First-principles data

| crystal | space group | system | method | calculated band gap [eV] | experiment |
|---|---|---|---|---|---|
| PtU | R-3m, No. 166 | - | HSE06 | 0.00 | PtU (phase not stated): band gap 0 eV (a metal, no gap) |
| NbRh | P4/mmm | - | HSE12s+SOC | 0.00 | band gap 0 eV (L1_0, a metal, no gap) |
| B4PAs2Sb | R3m | (11-20) surface, 6.8 Å film | HISS+SOC | 1.37 | - |
| PdRb2O2 (010) | Cmc21, No. 36 | 22.3-Å-thick slab | WC | 0.81 | - |
| AlGaZn2Ca (100) | Imm2, No. 44 | 6.1-Å-thick slab | vdW-DF-cx | 0.00 | - |
| SrGeOSe2 | P212121 | (100) surface, 4.6 Å film | HISS | 3.81 | bulk SrGeOSe2 (orthorhombic, P212121): band gap 3.16 eV |
| YLiS2 (110) | I41/amd, No. 141 | 9.5-Å-thick slab | HISS | 3.10 | - |
| Hf2C | Fd-3m, No. 227 | - | HSE06 | 0.00 | - |
| GaMg2Ba2 | C2/c, No. 15 | - | r2SCAN+D3(BJ) | 0.00 | - |
| Rh3Ru (311) | Pm-3m, No. 221 | 9.1-Å-thick slab | HSE06 | 0.00 | - |
| Al2ScSi2 (0001) | P-3m1, No. 164 | 6.2-Å-thick slab | HSE12 | 0.00 | - |
| CuRhTi | I4mm, No. 107 | - | vdW-DF3-opt2 | 0.00 | - |
| ZrHf2CN2 (100) | Immm, No. 71 | 9.7-Å-thick slab | HSE06 | 0.00 | - |
| ZnHgSeTe (11-20) | P3m1, No. 156 | 6.4-Å-thick slab | HSE06 | 2.12 | - |
| FeNbGe (010) | Pnma, No. 62 | 5.7-Å-thick slab | HSE12s | 0.00 | - |
| LaCu2SbO2SSe | Imm2, No. 44 | - | B3PW91 | 2.64 | - |
| In4CuNi | - | film with its surfaces parallel to the (101) planes, ~7 Å thick ({111} of the parent cubic lattice), outermost In replaced by Au | r2SCAN | 0.00 | - |
| ZnPt5Rh4 (101) | P4/mmm, No. 123 | 5.4-Å-thick slab | HISS | 0.00 | - |
| LuSb5TeO12 | P1 | - | HSE06+D3 | 3.74 | - |
| Pt | Fm-3m | - | r2SCAN+SOC | 0.00 | band gap 0 eV (a metal, no gap) |
| In2SrI4 (100) | C2/m, No. 12 | 6.1-Å-thick slab | HSE06 | 3.17 | - |
| InCdPSe | - | film with its surfaces parallel to the (11-20) planes, thickness ≈ 8 Å, indices referred to the ordered cell | HSE06 | 2.14 | - |
| TlIO4 | I41/a | - | r2SCAN | 2.35 | - |
| CoCu | R-3m | (11-20) surface, 3.7 Å film | PBEsol+DMFT | 0.00 | - |